Crystal	Symmetry	Theory	Result
O7 Sb1 Sc1 Y2	Imma	r²SCAN	elastic constant (C44) 104 GPa; elastic constant (C55) 94.3 GPa; elastic constant (C66) 112 GPa
Cu1 In1 Mn1 Ni1	F-43m	r²SCAN	formation energy -0.12 eV per atom
ordered BaFe2As0.5P1.5	Amm2	r²SCAN	shear modulus 42.7 GPa; Young's modulus 105 GPa; Poisson ratio 0.22; density 5.56 g/cm³; hydrostatic bulk modulus 62.7 GPa; universal anisotropy index 0.25
Ag2 Hf1	I4/mmm	r²SCAN	site moments (Hf) 0.19 μB